Simulation summary

Crystal, System, Method, Remark, Bader charge of the molecule [e], Longest bond length in the molecule [Å], Largest displacement of an atom of the glass [Å], Strain energy of the glass [eV]
amorphous TiSi2O6, "one NH3 molecule, at one cell's bottleneck, in a ring of 3 Ti, 3 Si and 6 O atoms, centred 1.84 Å from the nearest atom of the undisturbed glass, closest contact H to O 2.00 Å, at the transition state", r2SCAN+rVV10, a learned potential made the glass, 0.12, 1.020, 0.68, 1.13